Simulation summary

Si supercell with 3 H inserted, 1 Si deleted and a net charge of +1 (structure no. 108426) | PBEsol | ΔE vs. initial structure: -1.23 eV